DFT results

HSE12s+SOC run on indium gallium selenide (In7GaSe8) (space group No. 8) finished: computed smallest direct gap = 1.202 eV, hole mass (harmonic mean over directions) = 0.256 m_e